| compound | space group | functional | result |
|---|---|---|---|
| SrAl2H2 | P-3m1, No. 164 | anisotropic Eliashberg theory in PBEsol | anisotropic Eliashberg Tc 0.0 K |
| AgSbSeS | F-43m | r²SCAN | calculated density 6.27 g cm⁻³; atomization energy per atom 2.92 eV per atom |